Compound	System	Theory	Remark	Result
amorphous Al2O3 on amorphous In3GaZn2O8	Zn atom (bonded to 4 O at 1.91 to 2.05 Å; 1.7 Å from the defect's centre; 5.2 Å into the amorphous In3GaZn2O8 from the interface) at an O vacancy (charge +2; 5.2 Å into the amorphous In3GaZn2O8 from the interface) in a stack	PBEsol ΔSCF on HSE06 geometries	atoms' shifts narrowly missed their lab check; one small model of the interface; includes a wider rearrangement of the stack	EB(Zn 2p, with defect) − EB(Zn 2p, same atom without defect) 0.51 eV; Zn 2p ΔBE, initial-state part (with defect minus without, same atom) 0.55 eV; final-state term of ΔEB(Zn 2p) relative to the same atom in the defect-free model -0.04 eV
a-In–Ga–Zn–O with cation ratio In:Ga:Zn = 10:1:1	Zn atom (neighbours O at 1.81, 1.88 and 1.98 Å; nearest metal In at 2.94 Å; 2.48 Å from the defect) at an O vacancy (charge +2; the missing O was bonded to 2 In and 1 Zn; nearest metals In at 2.4 Å, Zn at 2.5 Å, In at 2.6 Å, In at 3.3 Å and In at 3.6 Å)	LAK ΔSCF on r2SCAN geometries	not checked against measurements; a learned potential made the glass; the structure isn't a minimum in HSE06; includes a lasting rearrangement of the glass; without the cell's charged background, about 0.2 eV higher per unit of positive charge	core-electron binding energy shift ΔCEBE of Zn 2p from the Zn mean in the defect-free film 0.56 eV
amorphous In-Zn oxide (In:Zn = 1:3)	Zn atom (neighbours O at 1.92, 2.02 and 2.03 Å; H at 1.64 Å; nearest metal Zn at 2.74 Å; 1.64 Å from the defect) at interstitial H (charge -1; as H on metal; nearest metals Zn at 1.6 Å, Zn at 1.7 Å, Zn at 2.7 Å, In at 2.9 Å and Zn at 3.2 Å)	HSE06 ΔSCF on r2SCAN geometries	not checked against measurements; a learned potential made the glass; usually not the lowest form at this charge; includes a lasting rearrangement of the glass; without the cell's charged background, about 0.2 eV higher per unit of positive charge	core-electron binding energy shift ΔCEBE of Zn 2p from the Zn mean in the defect-free film 0.13 eV
a-In–Ga–Zn–O with cation ratio In:Ga:Zn = 1:3:6	Zn atom (neighbours O at 1.92, 2.00 and 2.45 Å; H at 1.61 Å; nearest metal Zn at 2.75 Å; 1.61 Å from the defect) at an O vacancy with one H 2.5 Å away (charge -1; as H on metal; the missing O was bonded to 1 Ga and 2 Zn; the metals nearest to the vacant site are Zn at 1.3 Å, Ga at 1.7 Å, Ga at 2.8 Å, Zn at 2.9 Å and Zn at 3.4 Å)	HSE06 ΔSCF on r2SCAN geometries	not checked against measurements; a learned potential made the glass; metals trap two of the electrons, and in HSE06 such forms are almost never as stable as charge +1; without the cell's charged background, about 0.2 eV higher per unit of positive charge	core-electron binding energy shift ΔCEBE of Zn 2p from the Zn mean in the defect-free film 0.38 eV
amorphous In-Ga-Zn oxide (In:Ga:Zn = 1:3:2)	Zn atom (neighbours O at 1.97, 1.98 and 1.99 Å; H at 1.68 Å; nearest metal Ga at 2.89 Å; 1.68 Å from the defect) at interstitial H (charge -1; as H on metal; nearest metals Zn at 1.7 Å, Zn at 1.7 Å, Ga at 2.6 Å, Ga at 3.0 Å and Zn at 3.6 Å)	HSE06 ΔSCF on r2SCAN geometries	not checked against measurements; a learned potential made the glass; usually not the lowest form at this charge; without the cell's charged background, about 0.2 eV higher per unit of positive charge	core-electron binding energy shift ΔCEBE of Zn 2p from the Zn mean in the defect-free film 0.00 eV
amorphous In-Ga-Zn oxide (In:Ga:Zn = 5:1:6)	Zn atom (with a share of the trapped electrons; neighbours O at 1.95, 1.97 and 2.12 Å; nearest metal Zn at 2.60 Å; 1.74 Å from the defect) at an O vacancy (charge 0; the missing O was bonded to 4 Zn; nearest metals Zn at 1.5 Å, Zn at 1.6 Å, Zn at 1.7 Å, Zn at 2.9 Å and Zn at 3.2 Å)	LAK ΔSCF on r2SCAN geometries	not checked against measurements; a learned potential made the glass	core-electron binding energy shift ΔCEBE of Zn 2p from the Zn mean in the defect-free film -0.32 eV
amorphous oxide of Ga and Zn in the atomic ratio 1:2	Zn atom (with a share of the trapped electrons; neighbours O at 1.96 and 1.96 Å; nearest metal Zn at 2.37 Å; 4.57 Å from the defect) at interstitial H (charge -1; as a hydroxyl; nearest metals Zn at 2.4 Å, Zn at 2.4 Å, Ga at 2.5 Å, Zn at 2.9 Å and Zn at 3.1 Å)	HSE06 ΔSCF on r2SCAN geometries	not checked against measurements; a learned potential made the glass; metals trap two of the electrons, and in HSE06 such forms are almost never as stable as charge +1; includes a lasting rearrangement of the glass; without the cell's charged background, about 0.2 eV higher per unit of positive charge	core-electron binding energy shift ΔCEBE of Zn 2p from the Zn mean in the defect-free film 0.51 eV
a-InGaZnO4 (cooling rate 270 K/ps)	metal atom (of those within 4 Å) whose 1s level changes most at an O vacancy (charge +2)	LAK ΔSCF on r2SCAN geometries	not checked against measurements; a learned potential made the glass; without the cell's charged background, about 0.2 eV higher per unit of positive charge; some sites include a lasting rearrangement of the glass	site-averaged Zn 2p CLS (12 Zn sites, site BE minus mean Zn BE in the defect-free film) 0.53 eV; minimum Zn 2p core-level binding-energy shift over 12 Zn sites (relative to the Zn mean in the defect-free film) -0.37 eV; Zn 2p core-level binding energy shift relative to the Zn average in the defect-free film (maximum over 12 sites where the atom is Zn) 1.01 eV; avg. ΔBE(Zn 2p) (7 sites bonded to 4 O, vs. mean Zn BE of the defect-free film) 0.51 eV